r²SCAN run on triclinic C20Sb3O2F5 [P1, no. 1] finished: theoretical band gap = 0.20 eV
r²SCAN run on orthorhombic cesium bismuth chromium oxide (Cs5BiCrO3) [Cmcm, no. 63] finished: net moment = 0.00 μB per atom
r²SCAN run on monoclinic lutetium actinium tungsten oxide (LuAcWO6) [P21/m, no. 11] finished: energy of formation = -3.27 eV per atom
r²SCAN run on tetragonal intermetallic Pt9Pb [I4/mmm, no. 139] finished: shear modulus = 44 GPa, Young's modulus = 124 GPa
r2SCAN+rVV10 run on monoclinic InC2O4Br3 [C2/m, no. 12] finished: net moment = 0.00 μB per atom
r²SCAN run on Sr2NiH4 [C2/m] finished: net moment = 0.00 μB per atom
r²SCAN run on orthorhombic titanium cobalt boride (Ti3CoB2) [Amm2, no. 38] finished: volume = 11.6 Å³ per atom
GGA-PBE run on hexagonal lutetium osmium boride (LuOs3B2) [P6/mmm, no. 191] finished: shear modulus = 131 GPa, Young's modulus = 337 GPa